Calculated properties

crystal	symmetry	case	theory	remark	result
S substituting for Si at the coincidence interface of tetragonal MoSi2(110) with TiN(001)	-	one solute atom per 1.06 nm², matched at 6:12 surface cells, rotated by 1.7°, TiN strained by 2.7% and -3.8%	r2SCAN	not checked against measurements; an idealized interface, with no sites tried inside the TiN	E_seg^surf for solute left on TiN after separation (reference: substitutional site in bulk MoSi2, negative if bound) -1.61 eV
Nb3Al	Pm-3n, cubic	isolated [111] wire in vacuum, 0.45 nm in diameter,, wire stoichiometry Al2Nb6, 8 atoms in the 1D unit cell	PBEsol on rescaled r2SCAN geometries	partly reconstructed from the ideal cut; functionals differ widely on its moments	largest atomic moment, m_max 0.63 μ_B; algebraically smallest magnetic moment on any atom (largest moment defined as positive) -0.17 μ_B; summed site magnetic moments Σm_i per 8-atom cell 0.65 μ_B
reaction 5 MoCl4(g) + 29/3 SiH3CH3(g) → Mo5Si3(s) + 20/3 SiCl3CH3(g) + 13 H2(g) + 3 CH4(g)	-	-	ωB97M(2) with measured sublimation enthalpies and rev-vdW-DF2's formation energy of the solid	the same calculation in ωB97M-V missed its lab check	enthalpy change of the reaction at 298 K -23.45 eV
P	Cmce	black-phosphorus-type structure, axes a < c < b, in tension along [100], other stresses relaxed	rev-vdW-DF2	-	true tensile stress at 15% strain 13.0 GPa; true tensile stress at 17.5% strain 15.1 GPa; true tensile stress at 20% strain 16.6 GPa
pristine platinum (111) substrate	-	C atom (in CO; bonded to O, and to 3 Pt of the surface) of the adsorbed product of the step W(CO)6 → W(CO)5* + CO*, areal coverage of 0.94 per square nanometer	r2SCAN on r2SCAN+rVV10 geometries	the program warned about the relaxation's electronic state; the product may have lower forms	atoms-in-molecules (AIM) charge on C in the ground state 0.88 e; Bader charge on C in the core-hole state, including the charge of the hole 0.14 e; Bader electrons gained by the adsorbate upon core-hole creation (overestimates the charge transfer) 1.20
bare m-HfO2(-111) surface	-	one impact of a neutral 50 eV Ar atom, polar angle 55° from the surface normal, flight line 1.49 Å from O 0.6 Å down from the top and 0.70 Å from Hf 0.9 Å down from the top, slab temperature 0 K, taken at the force maximum on the projectile	r2SCAN+rVV10 on r2SCAN geometries	not checked against measurements; one trajectory, not a mean	potential energy U, with U = 0 for the slab at rest and the projectile infinitely far away 26.27 eV
pristine Ir(111) slab	-	band of the C-C stretch of CH bonded to two C and Pt (mixed with the bend of CH bonded to two C and Pt; the 3rd highest in wavenumber of 3 such; one mode per cell) at the reacting site after the step Pt(MeCp)Me3 → C9H15Pt* + H* (Pt(MeCp)Me3 dissociates at a C-H bond of the ring's methyl), lateral cell size 1.0 nm²	PBEsol	not checked against measurements; the product may have lower forms	surface-normal component of the infrared intensity per cell 0.0 km/mol
cyclo[C(CHCH3)CHCHCHCH]* → cyclo[C(CHCH2)CHCHCHCH]* + H* on Rh(100)	-	-	harmonic transition-state theory on r2SCAN+rVV10//rev-vdW-DF2	the same calculation in rev-vdW-DF2 missed its lab check on barriers	log10 kf(200 °C) in s⁻¹ 10.1; log10 kf(300 °C) in s⁻¹ 10.6; log10 kf(400 °C) in s⁻¹ 10.9; log10(k_rev/s⁻¹) at 300 °C, per site at unit coverages 5.9; log10 of the reactive uptake coefficient per gas-surface collision at T = 300 °C 0.0
parallel MoSi2N4 bilayer sliding from AbBcBbA BcCaCcB to AbBcBbA CaAbAaC stacking	-	biaxial strain of -4%, stacking sequence read from the bottom up, capital letters denote anions	optB86b-vdW	not checked against measurements	lattice const. (fixed to the 1L value at this strain) 2.787 Å; change in the electrostatic potential discontinuity, top-side minus bottom-side vacuum -170.2 mV; switchable 2D sheet polarization (half the size of the change in dipole per area normal to the plane) 0.753 pC/m; maximum interlayer shear stress 386 MPa; 2D elastic stiffness constant C11 of the monolayer 674.5 N/m; 2D elastic stiffness constant C12 of the monolayer 230.6 N/m
H-covered InN(000-1) surface	-	reaction H(g) + H* → H2(g) (abstraction by a radical) at a surface N atom, 75% H coverage of the top-layer atoms, lateral cell area 1.30 nm²	r2SCAN+rVV10	-	Bader net atomic charge on the reacting N atom, transition state -1.23 e
amorphous In-Zn mixed oxide with a molar In-to-Zn ratio of 1:2	-	In atom (bonded to 5 O; 3.58 Å from the defect) at an O vacancy holding one H (charge -1; as H on metal; the missing O was bonded to 2 In and 2 Zn; nearest metals In at 1.9 Å, Zn at 2.1 Å, Zn at 2.1 Å, In at 2.2 Å and Zn at 3.5 Å)	LAK on r2SCAN geometries	such values missed their lab check, which had only other elements; a learned potential made the glass; it may ionize in a larger cell; metals trap two of the electrons, and in HSE06 such forms are almost never as stable as charge +1; the sign means little, as η is near 1	QCC C_Q for In-115 171 MHz
the reaction (CH3)2NNH2* → N(CH3)2* + NH2* on Ru(0001) precovered with 2.9 tmm per nm²	-	1.02 nm² cell, tmm: trimethylenemethane	r2SCAN+rVV10//rev-vdW-DF2	the same calculation in rev-vdW-DF2 missed its lab check on clean surfaces' barriers	forward activation barrier from the adsorbed reactant 0.59 eV; ΔEa,app (covered − clean), with gas-phase reference states 1.34 eV